Calculated properties

We ran HSE06 on monoclinic CdMn$_2$Br$_6$ (C2/m) and found that its calculated band gap is 4.03 eV.